* orthorhombic Bi2TeO6 (010) with a cubic ZnS (100) overlayer: r2SCAN+rVV10 work of separation 1.64 J/m², shortest distance across 2.00 Å, interface dipole 1.57 eV
* hexagonal Co (10-10) with a cubic ScAl3 (100) overlayer: r2SCAN+rVV10 work of separation 3.66 J/m², shortest distance across 2.28 Å, contact potential -0.461 eV
* trigonal Ag2BaS2 (0001) with a trigonal SrMg2Bi2 (0001) overlayer: r2SCAN+rVV10 work of separation 1.09 J/m², shortest distance across 2.44 Å, interface dipole -0.208 eV
* P6/mmm LaGa2(10-11) on R-3m AgScO2(01-12), fit 2: r2SCAN+rVV10 (remark: this method failed a lab check: work of separation) work of separation 1.55 J/m²
* Im-3m Cr(100) on Cmcm TaB(010): r2SCAN+rVV10 work of separation 4.05 J/m², shortest distance across 2.04 Å, contact potential -1.07 eV
* lorándite TlAsS2 (001) with a cubic PbS (100) overlayer: r2SCAN+rVV10 work of separation 0.456 J/m², shortest distance across 3.11 Å, interface dipole 0.197 eV
* cubic NdB6 (111) with a body-centered cubic Na (111) overlayer: r2SCAN+rVV10 work of separation 1.01 J/m², shortest distance across 2.67 Å, contact potential -1.46 eV
* rhombohedral RbHoS2 (10-14) with a cubic VN (100) overlayer, lattice match 2: r2SCAN+rVV10 (remark: this method failed a lab check: work of separation) work of separation 0.988 J/m²
* body-centered cubic Ta (110) with a cubic HfW2 (111) overlayer, lattice match 3: r2SCAN+rVV10 work of separation 6.19 J/m², shortest distance across 2.59 Å, contact potential 0.0391 eV
* trigonal MgAl2C2 (10-11) with an orthorhombic TcP3 (100) overlayer: r2SCAN+rVV10 work of separation 1.31 J/m², shortest distance across 1.83 Å, interface dipole 2.23 eV
* tetragonal CuGaSe2 (101) with an orthorhombic BaMgF4 (010) overlayer, lattice match 2: r2SCAN+rVV10 work of separation 0.215 J/m², shortest distance across 2.26 Å, interface dipole -0.219 eV
* Pm-3m SrTiO3(100) on Pca21 PtGeSe(100), fit 2: r2SCAN+rVV10 work of separation 1.06 J/m², shortest distance across 1.84 Å, interface dipole -0.948 eV